First-principles data

Mo2S3Se (space group Imm2, No. 44)
functional: DFT-HSE06
density of states within about 0.4 eV of the Fermi level: 0.298 states/eV per atom

CaCo2Si2 (space group I4/mmm), +1% uniaxial strain along [110]
functional: DFT-PBEsol
density of states within about 0.2 eV of the Fermi level: 0.437 states/eV per atom
energy relative to the unstrained cell: 1.086 meV/atom
uniaxial stress, positive in tension: 2.364 GPa

AgAlI6Rb2 (space group Fm-3m, No. 225)
functional: DFT-PBEsol
bulk modulus: 24 GPa

Al2AsSb (space group P-4m2)
functional: DFT-HSE06
mean electron mass: 0.18 electron masses

Ba4C2CuNaO10 (space group I-42m, No. 121), at 6 GPa
functional: DFT (LDA)
calculated smallest direct gap: 1.820 eV

Zr2Si (space group I4/mcm), -0.8% biaxial strain in the (001) plane
functional: PET-OMat-S (machine-learned potential)
lowest optical phonon at the zone centre (negative if imaginary): 135.1 cm⁻¹

Fe3Ge3HfRu3Ti2 (space group Imm2, No. 44)
functional: DFT-r2SCAN
volume: 13.3 Å³ per atom

AsAuPd5 (space group P4/mmm, No. 123)
functional: DFT-PBEsol
density of states within about 0.2 eV of the Fermi level: 0.474 states/eV per atom
shear modulus (Hill average): 55.12 GPa
Young's modulus (Hill average): 150.2 GPa
elastic constant C11: 233.7 GPa
elastic constant C12: 159.7 GPa
elastic constant C13: 151.0 GPa